DFT results

We ran MACE-MPA-0 (machine-learned potential) on a neutral vacancy on the Mg sublattice (V_Mg) in intermetallic CaMg2Zn9 (space group C2/m, monoclinic) (36-atom cell, from the pure elements) and found that its formation energy is 1.1 eV.

When neutral antisite Pu on the In sublattice (Pu_In) in intermetallic Pu2Ni2In (space group P4/mbm, tetragonal) (30-atom cell, from the pure elements) is calculated with DFT (LDA) (remark: not the ground state; doubtful: it includes the strain energy of another functional's geometry), the formation energy is 0.8 eV.

We ran DFT-r2SCAN on a neutral vacancy on the La sublattice (V_La) in LaAlGeO5 (space group C2/c, monoclinic) (32-atom cell, from the pure elements) and found that its formation energy is 13.4 eV.

We ran DFT-r2SCAN on a neutral vacancy on the Ir sublattice (V_Ir) in intermetallic Ti2Ir2In (space group P4/mbm, tetragonal) (40-atom cell, from the pure elements) and found that its formation energy is 2.4 eV.

We ran optPBE-vdW on neutral antisite Cu on the In sublattice (Cu_In) in intermetallic AgCu3In (space group P-1, triclinic) (30-atom cell, from the pure elements) (remark: doubtful: it includes the strain energy of another functional's geometry) and found that its formation energy is -0.3 eV.

We ran DFT-r2SCAN on a neutral vacancy on the Se sublattice (V_Se) (next to 1 Mn and 2 Pt) in a sheet of manganese platinum selenide (MnPt2Se6) (27-atom cell, from the pure elements) and found that its formation energy is 1.7 eV.

We ran r²SCAN+rVV10 on neutral antisite Se on the Co sublattice (Se_Co) in a sheet of cobalt platinum selenide (CoPtSe4) (36-atom cell, from the pure elements) and found that its formation energy is 1.2 eV.

When a neutral Hf vacancy in HfPt6Ag (space group P4/mmm) (32-atom cell, from the pure elements) is calculated with AM05 (remark: doubtful: it includes the strain energy of another functional's geometry), the formation energy is 6.3 eV.

When a neutral vacancy on the C sublattice (V_C) (site 3 of 3) in ordered Hf0.2Ti0.8C (space group R-3m, rhombohedral) (40-atom cell, from the pure elements) is calculated with DFT-HSE06 (remark: doubtful: it includes the strain energy of another functional's geometry), the formation energy is 1.0 eV.

We ran DFT-HSE06 on neutral antisite Ir on the Rh sublattice (Ir_Rh) in intermetallic BaRhIrSn2 (space group P4/nmm, tetragonal) (30-atom cell, from the pure elements) (remark: doubtful: it includes the strain energy of another functional's geometry) and found that its formation energy is 0.6 eV.

When a neutral As self-interstitial (As_i) in rubidium arsenide (Rb2As3) (space group Fmmm, orthorhombic) (30-atom cell, As-rich) is calculated with r²SCAN+rVV10 (remark: doubtful: it includes the strain energy of another functional's geometry), the formation energy is 1.1 eV.

When neutral antisite Au on the Sn sublattice (Au_Sn) (4-fold site) in intermetallic Pd6AuSn12 (space group R-3, rhombohedral) (38-atom cell, from the pure elements) is calculated with MACE-MPA-0 (machine-learned potential), the formation energy is 0.6 eV.

When a neutral vacancy on the Mg sublattice (V_Mg) in intermetallic Mg2Y2Cu (space group C2/c, monoclinic) (30-atom cell, from the pure elements) is calculated with DFT (LDA) (remark: doubtful: it includes the strain energy of another functional's geometry), the formation energy is 1.6 eV.

We ran DFT-HSE06 on a neutral Sn self-interstitial (Sn_i) in intermetallic ZrTi6Sn4 (space group R-3m, rhombohedral) (33-atom cell, from the pure elements) (remark: doubtful: it includes the strain energy of another functional's geometry) and found that its formation energy is 3.1 eV.

When neutral antisite Pt on the S sublattice (Pt_S) in cesium platinum sulfide (Cs2Pt3S4) (space group Fmmm, orthorhombic) (36-atom cell, from the pure elements) is calculated with r²SCAN+SOC (remark: doubtful: it includes the strain energy of another functional's geometry), the formation energy is 3.3 eV.

We ran DFT-PBEsol on a neutral Zn-on-Y antisite (next to 4 Cu, 3 Ga and 1 Zn) in Y4Cu2ZnGa (space group R-3m) (32-atom cell, from the pure elements) and found that its formation energy is 0.9 eV.

When a neutral Ti vacancy (site 1 of 2) in Ti3CrPt12 (space group P4/mmm) (32-atom cell, from the pure elements) is calculated with r²SCAN+rVV10, the formation energy is 4.0 eV.

We ran DFT-r2SCAN on a neutral vacancy on the O sublattice (V_O) (next to 4 Mg and 2 Ni) in magnesium nickel oxide (Mg5Ni3O8) (space group R-3m, rhombohedral) (32-atom cell, from the pure elements) and found that its formation energy is 6.2 eV.

We ran WC on neutral antisite Al on the In sublattice (Al_In) in ordered In0.4Ga0.2Al0.4N (space group I-4m2, tetragonal) (50-atom cell, from the pure elements) (remark: doubtful: it includes the strain energy of another functional's geometry) and found that its formation energy is -3.1 eV.

We ran SevenNet-0 (machine-learned potential) on neutral antisite Mn on the Ta sublattice (Mn_Ta) in intermetallic TaMnPt2 (space group P4/mmm, tetragonal) (32-atom cell, from the pure elements) (remark: doubtful: it relaxed to a cell whose proportions differ from the given one's by over 8%) and found that its formation energy is 0.3 eV.

We ran DFT-r2SCAN on a neutral vacancy on the Ni sublattice (V_Ni) (next to 6 Al, 4 Ni and 2 Ti) in intermetallic TiMoNi2Al4 (space group Pmm2, orthorhombic) (32-atom cell, from the pure elements) and found that its formation energy is 1.3 eV.

We ran PET-MAD-S 1.6 (machine-learned potential) on a neutral Si-on-Sn antisite in SnSi4 (space group Cm) (30-atom cell, Sn-rich) and found that its formation energy is -0.4 eV.

We ran MACE-MPA-0 (machine-learned potential) on a neutral Rh-on-Mg antisite in MgFeRhPt (space group F-43m) (32-atom cell, from the pure elements) and found that its formation energy is 1.9 eV.

We ran PET-OMat-S (machine-learned potential) on a neutral vacancy on the Ni sublattice (V_Ni) (next to 4 Fe and 8 Ni) in intermetallic MnFeNi6 (space group P4/mmm, tetragonal) (32-atom cell, from the pure elements) and found that its formation energy is 1.8 eV.